crystal  space group  functional  result
tetragonal HfN$_{3}$Ti$_{2}$  I4/mmm  PET-MAD-S 1.6 (machine-learned potential)  G$_{H}$ 146.8 GPa; VRH-averaged elastic modulus E 365.5 GPa; stiffness matrix element C11 443.1 GPa; stiffness matrix element C12 206.8 GPa; stiffness matrix element C13 96.45 GPa; stiffness matrix element C33 472.2 GPa
monoclinic Co$_{5}$Ni  P2/m  SevenNet-l3i5 (machine-learned potential)  G$_{H}$ 73.72 GPa; VRH-averaged elastic modulus E 187.4 GPa; Poisson's ratio from the Hill-averaged bulk and shear moduli 0.271; polycrystalline longitudinal sound velocity 5.104 km/s; shear sound speed (polycrystalline) 2.861 km/s; Debye temperature from elastic constants 428.1 K
cubic Ge$_{5}$Si$_{3}$  P$\bar{4}$3m  GFN1-xTB (tight binding)  G$_{H}$ 37.71 GPa; VRH-averaged elastic modulus E 96.70 GPa; ΔE$_{mix}$ vs. Fd$\bar{3}$m Ge and Fd$\bar{3}$m Si -46.41 meV/atom; Poisson's ratio from the Hill-averaged bulk and shear moduli 0.282; empirically estimated Vickers hardness 5.695 GPa; polycrystalline longitudinal sound velocity 5.598 km/s
Ta2Nb2As4SbP3  Cm  PET-OMat-S (machine-learned potential)  G$_{H}$ 76.02 GPa; VRH-averaged elastic modulus E 188.6 GPa; frequency of the highest optical mode at Γ in the computed cell 322.7 cm⁻¹; mixing energy relative to TaNbAs$_{2}$P$_{2}$ and TaNbAs$_{2}$Sb$_{2}$ in the Cm structure 3.472 meV/atom
trigonal CaMg$_{4}$O$_{24}$PbS$_{6}$  P$\bar{3}$  SevenNet-l3i5 (machine-learned potential)  G$_{H}$ 31.66 GPa; VRH-averaged elastic modulus E 76.33 GPa; frequency of the highest optical mode at Γ in the computed cell 1205 cm⁻¹; mixing energy relative to CaMg$_{2}$S$_{3}$O$_{12}$ and PbMg$_{2}$S$_{3}$O$_{12}$ in the P63/m structure -2.775 meV/atom; Poisson's ratio from the Hill-averaged bulk and shear moduli 0.205; polycrystalline longitudinal sound velocity 5.176 km/s
orthorhombic CGe$_{4}$Si$_{3}$Sn$_{2}$  Imm2  PET-OMAD-S (machine-learned potential)  G$_{H}$ 36.08 GPa; VRH-averaged elastic modulus E 93.61 GPa; Poisson's ratio from the Hill-averaged bulk and shear moduli 0.297; empirically estimated Vickers hardness 5.448 GPa
Hg6Cd2SeSTe6  R3m  PET-MAD-S 1.6 (machine-learned potential)  G$_{H}$ 11.68 GPa; VRH-averaged elastic modulus E 31.99 GPa; stiffness matrix element C11 61.88 GPa; stiffness matrix element C12 32.78 GPa; stiffness matrix element C13 27.89 GPa; stiffness matrix element C33 67.90 GPa
InAlGa2O6  R3  SevenNet-l3i5 (machine-learned potential)  G$_{H}$ 81.24 GPa; VRH-averaged elastic modulus E 212.9 GPa; stiffness matrix element C11 332.5 GPa; stiffness matrix element C12 153.6 GPa; stiffness matrix element C13 107.4 GPa; stiffness matrix element C33 294.0 GPa
monoclinic Se$_{3}$TeW$_{2}$  C2/m  MACE-MPA-0+D3(BJ) (machine-learned potential)  G$_{H}$ 33.15 GPa; VRH-averaged elastic modulus E 84.72 GPa; Poisson's ratio from the Hill-averaged bulk and shear moduli 0.278
AlIn5N6  P31m  PBE  G$_{H}$ 61.57 GPa; VRH-averaged elastic modulus E 159.9 GPa; mixing energy relative to InN and AlN in the P63mc structure 20.64 meV/atom; Poisson's ratio from the Hill-averaged bulk and shear moduli 0.299; empirically estimated Vickers hardness 9.297 GPa; polycrystalline longitudinal sound velocity 5.824 km/s
monoclinic Co$_{2}$FeNi$_{5}$  Pm  EAM (force field)  G$_{H}$ 72.51 GPa; VRH-averaged elastic modulus E 190.6 GPa
rhombohedral GeSiSn$_{2}$  R3m  PET-OMAD-S (machine-learned potential)  G$_{H}$ 27.39 GPa; VRH-averaged elastic modulus E 70.27 GPa; stiffness matrix element C11 95.42 GPa; stiffness matrix element C12 35.90 GPa; stiffness matrix element C13 30.21 GPa; stiffness matrix element C33 101.1 GPa